{"formula": "tetragonal AlIr4", "sg": "I4/m, no. 87", "xc": "GGA-PBEsol", "density of states within about 0.2 eV of the Fermi level [states/eV per atom]": 0.740, "shear modulus (Hill average) [GPa]": 153.6, "Young's modulus (Hill average) [GPa]": 397.0, "elastic constant C11 [GPa]": 478.6, "elastic constant C12 [GPa]": 249.8, "elastic constant C13 [GPa]": 238.8}